{"formula": "alpha-Al2O3", "sg": "R-3c", "case": "Zn on Al's site next to Zn on Al's site, in its lowest form at each charge", "xc": "DFT-r2SCAN", "remark": "not checked against measurements", "relaxation volume in charge state 0 [Å3]": 8.6}
{"formula": "the reaction SiH3CH3* → SiH2CH3* + H* on Si-terminated PtSi(011) (axes b < a < c) precovered with 7.6 F per nm²", "case": "1.58 nm² cell", "xc": "r2SCAN+rVV10//rev-vdW-DF2", "remark": "the same calculation in rev-vdW-DF2 missed its lab check on clean surfaces' barriers; the layer has a lower arrangement that the search missed; the saddle has no imaginary mode on a rigid slab; the surface itself rearranges; counts from the reactant's rearranged layer; the top may be too high, as its layer is in a higher form than the reactant's; may include a further rebuilding of the surface; it binds differently on the clean surface", "ΔEa,app (covered − clean), with gas-phase reference states [eV]": 0.21}
{"formula": "bare InAs(110) surface with no adsorbates", "case": "band of the antisymmetric Mo-O stretch of O bonded to In and Mo (one mode per cell) at the reacting site after the step MoO2Cl2 → MoO2Cl* + Cl*, in-plane cell area of 1.6 nm²", "xc": "rev-vdW-DF2", "remark": "not checked against measurements; the product may have lower forms", "integrated IR absorption intensity per cell, polarised along the surface normal [km/mol]": 0.0}
{"formula": "S-site-doped 2H-MoS2 (P63/mmc) with an atomic ratio Sb/(S + Sb) of 2.08% (7.7×10²⁰ cm⁻³)", "case": "layered bulk crystal, periodic neutral dopants, pristine r2SCAN+rVV10 cell, no SOC", "xc": "LAK on r2SCAN+rVV10 geometries", "remark": "the same calculation in HSE06 missed its lab check", "calculated ΔEg (undoped host, same hole density, jellium background) [eV]": 0.005, "optical effective mass for the same hole doping modelled by a uniform neutralising background instead of dopants [mₑ]": 0.855, "unscreened plasma energy of the undoped host at the same hole concentration with a jellium background [eV]": 1.11}
{"formula": "β-Si3N4(0001) with 6.0 NH2 and 6.0 NH per nm²", "case": "band of the scissor of NH2 bonded to Hf and N (mixed with the scissor of NH2 bonded to Hf and Si; one mode per cell) at the reacting site after the step N-HfCl3* + N2H4 → N-HfCl2(NHNH2)* + HCl (earlier: HfCl4 binds at N-H and loses Cl as HCl), 1.5 nm² cell", "xc": "DFT-PBEsol", "remark": "not checked against measurements; the product may have lower forms", "integrated IR absorption intensity per cell, polarised along the surface normal [km/mol]": 5.4}
{"formula": "diamond cubic Si", "sg": "Fd-3m", "case": "In on Si's site next to interstitial Cr, charge 0, spin 5/2, about C3v symmetry", "xc": "PBEsol on HSE06 geometries", "total spin population on the Cr atoms [electrons]": 3.29, "total spin population on the In atoms [electrons]": 0.07, "total spin population on the Si atoms [electrons]": 1.64}
{"formula": "rutile germanium dioxide", "sg": "P42/mnm, #136", "case": "Sc(Ge)", "xc": "DFT-r2SCAN", "shortest Sc–O bond length, q = 0 [angstrom]": 1.95, "Sc dopant offset from the lattice site at q = 0 [angstrom]": 0.14, "shortest Sc–O bond length, q = -1 [angstrom]": 2.02, "Sc dopant offset from the lattice site at q = -1 [angstrom]": 0.00}
{"formula": "Ti2N (dititanium nitride)", "sg": "P42/mnm, #136", "case": "Fe(Ti)", "xc": "optB86b-vdW on r2SCAN geometries", "remark": "not checked against measurements", "dissolution energy of Fe with elemental bulk Fe and Ti as reference states [eV]": 2.14}
{"formula": "F diffusion along the Σ11 (332)[1-10] symmetric tilt grain boundary in bcc Mo", "xc": "DFT-r2SCAN", "remark": "this method missed its lab check", "segregation energy from the Mo lattice interior, most stable bulk site as reference (negative = stable segregation) [eV]": -2.44}
{"formula": "a rearranged form of bare monoclinic ZrO2(001), after replacing 0.9 O per nm² by 2 F each", "case": "1.07 nm² cell", "xc": "r2SCAN+rVV10", "remark": "a rebuilt layer, which a real surface needn't reach", "number of broken back bonds per cell": 1}
{"formula": "Ti at the coincidence-site interface joining Ir(111) to TiN(001)", "case": "area per solute 1.02 nm², supercell with 16:11 surface cells, rotation angle 4.3°, in-plane strains in TiN of 3.6% and 0.3%", "xc": "DFT-r2SCAN", "remark": "this method missed its lab check; an idealized interface, with no sites tried inside the TiN", "ΔW_sep per solute atom (Rice-Wang), solute on the TiN fracture surface, negative for embrittlement [eV]": 4.98, "segregation-induced change in W_sep per unit area (solute staying on the TiN fracture surface) [J/m^2]": 0.78}
{"formula": "amorphous In-Ga-Zn oxide (In:Ga:Zn = 2:1:2)", "case": "O atom (bonded to 1 In and 2 Ga; 2.92 Å from the defect) at an O vacancy (charge +2; the missing O was bonded to 2 In and 1 Zn; nearest metals In at 2.2 Å, In at 2.3 Å, Zn at 2.5 Å, Zn at 2.9 Å and Ga at 3.5 Å)", "xc": "LAK on r2SCAN geometries", "remark": "such values missed their lab check; a learned potential made the glass", "¹⁷O QCC (C_Q) [MHz]": 4.76}
{"formula": "ferroelectric orthorhombic hafnium oxide", "case": "N(O)-N(O) complex, lowest-energy configuration for each charge state", "xc": "DFT-r2SCAN", "remark": "the spin is unsure; not checked against measurements", "relaxation volume at charge +2, Fermi level at the top of the valence band [Å3]": 7.2, "relaxation volume of the defect with charge +2, electron chemical potential at the CBM [Å3]": 10.8, "gradient of formation energy against tensile biaxial strain, (001) plane, charge +2, p-type limit (EF at VBM) [meV/%]": -100, "strain derivative of the defect formation energy under uniaxial tension along [100], charge state +2, Fermi level at the VBM [meV/%]": -21}
{"formula": "nitrided SiO2 on the (0001) and (000-1) faces of 4H-SiC", "case": "C atom (bonded to 4 Si at 1.83 to 1.90 Å; 2.2 Å from the defect's centre; 4.0 Å into the 4H-SiC from the interface at the Si face (0001) of 4H-SiC) at interstitial H (charge -1; 2.5 Å into the 4H-SiC from the interface at the Si face (0001) of 4H-SiC) in a stack", "xc": "r2SCAN ΔSCF on HSE06 geometries", "remark": "atoms' shifts narrowly missed their lab check; one small model of the interface", "C 1s CLS vs. the mean BE inside defect-free 4H-SiC [eV]": -0.96}
{"formula": "the gas-phase ion-pair formation e⁻ + Mn(CF3)(CO)5 → Mn(CO)5⁺ + CF3⁻ + e⁻", "xc": "PBE0-D3(BJ)//ωB97X-D3(BJ)", "remark": "not checked against measurements", "thermochemical threshold Eth(0 K) [eV]": 8.26}
{"formula": "a-Al2O3/1L-MoS2 heterostructure", "case": "S atom (bonded to 3 Mo at 2.39 Å; 3.1 Å from the defect's centre; 1.5 Å into the monolayer MoS2 from the interface) at an O dangling bond (backed by two Al) (charge -1; 1.1 Å into the amorphous Al2O3 from the interface) in a stack", "xc": "PBEsol ΔSCF on HSE06+D3(BJ) geometries", "remark": "atoms' shifts narrowly missed their lab check; one small model of the interface; includes a wider rearrangement of the stack", "S 2p binding energy shift with respect to the same atom without the defect [eV]": -0.29, "S 2p binding-energy shift excluding final-state screening, vs. the same atom with no defect [eV]": -0.27, "final-state relaxation contribution to the S 2p BE shift vs. the same atom with no defect [eV]": -0.02}